## dissociative electron attachment to gas-phase Mg(CF$_3$)$_2$ producing Mg(CF$_3$)⁻ and CF$_3$
PBE0-D3(BJ)//ωB97X-D3(BJ) results
remark: not checked against measurements
thermochemical threshold energy at 0 K: 1.04 eV

## gas-phase dissociative ionization e⁻ + BMe3(OH2) → BMe2(OH2)⁺ + CH3 + 2 e⁻
B2GP-PLYP-D3(BJ)//ωB97X-D3(BJ) results
remark: not checked against measurements
thermochemical threshold energy at 0 K: 8.74 eV

## gas-phase dissociative ionization e⁻ + Mo(CO)2(CNMe) → Mo(CO)(CNMe) + CO⁺ + 2 e⁻, CNMe: methyl isocyanide
PBE0-D3(BJ)//ωB97X-D3(BJ) results
remark: not checked against measurements; a ground state's spin is unsure
thermochemical threshold energy at 0 K: 16.63 eV

## dissociative electron ionisation of an isolated SnOCl molecule into SnCl⁺, atomic oxygen and 2 outgoing electrons
r²SCAN-D4//ωB97X-D3(BJ) results
remark: not checked against measurements
thermochemical threshold energy at 0 K: 10.81 eV

## gas-phase dissociative ionization e⁻ + SeCl(SMe) → Se(SMe)⁺ + Cl + 2 e⁻
B2GP-PLYP-D3(BJ)//ωB97X-D3(BJ) results
remark: not checked against measurements
thermochemical threshold energy at 0 K: 10.74 eV

## the gas-phase dissociative ionization e⁻ + ReBr2 → ReBr + Br⁺ + 2 e⁻
CCSD(T)//ωB97X-D3(BJ) results
remark: not checked against measurements; a ground state's spin is unsure
thermochemical threshold energy at 0 K: 15.63 eV

## the gas-phase dissociative electron attachment e⁻ + Zr(GeH3)Cl3 → Zr(GeH3)Cl2 + Cl⁻
B2GP-PLYP-D3(BJ)//ωB97X-D3(BJ) results
remark: not checked against measurements
thermochemical threshold energy at 0 K: 1.66 eV

## dissociative electron ionisation of an isolated ZrF(OH)$_2$ molecule into Zr(OH)$_2$⁺, atomic fluorine and 2 outgoing electrons
ωB97M-V//ωB97X-D3(BJ) results
remark: not checked against measurements
thermochemical threshold energy at 0 K: 13.05 eV

## the gas-phase ion-pair formation e⁻ + GaPhCl2 → GaPhCl⁺ + Cl⁻ + e⁻
B2GP-PLYP-D3(BJ)//ωB97X-D3(BJ) results
remark: not checked against measurements
thermochemical threshold energy at 0 K: 7.63 eV

## dissociative electron ionisation of an isolated SnF$_3$ molecule into SnF$_2$⁺, atomic fluorine and 2 outgoing electrons
CCSD(T)//ωB97X-D3(BJ) results
remark: not checked against measurements
thermochemical threshold energy at 0 K: 13.72 eV

## dissociative electron ionisation of an isolated ZnH(NiPr$_2$) molecule into Zn(NiPr$_2$)⁺, atomic hydrogen and 2 outgoing electrons
PBE0-D3(BJ)//ωB97X-D3(BJ) results
remark: not checked against measurements; a ground state's spin is unsure
thermochemical threshold energy at 0 K: 10.19 eV

## gas-phase dissociative electron attachment e⁻ + InEtCl2 → InCl2 + C2H5⁻
r²SCAN-D4//ωB97X-D3(BJ) results
remark: not checked against measurements
thermochemical threshold energy at 0 K: 2.64 eV

## gas-phase dissociative electron attachment e⁻ + SnMe3(OSiMe3) → SnMe2(OSiMe3) + CH3⁻
PBE0-D3(BJ)//ωB97X-D3(BJ) results
remark: not checked against measurements
thermochemical threshold energy at 0 K: 2.94 eV

## gas-phase dissociative electron attachment e⁻ + SnMeBr → SnMe⁻ + Br
ωB97M-V//ωB97X-D3(BJ) results
remark: not checked against measurements
thermochemical threshold energy at 0 K: 2.54 eV

## gas-phase ion-pair formation e⁻ + TeCl(NEtMe) → Te(NEtMe)⁺ + Cl⁻ + e⁻
B2GP-PLYP-D3(BJ)//ωB97X-D3(BJ) results
remark: not checked against measurements; a ground state's spin is unsure
thermochemical threshold energy at 0 K: 6.47 eV

## the gas-phase dissociative electron attachment e⁻ + Sn(NH2)4 → Sn(NH2)3⁻ + NH2
B2GP-PLYP-D3(BJ)//ωB97X-D3(BJ) results
remark: not checked against measurements
thermochemical threshold energy at 0 K: 1.09 eV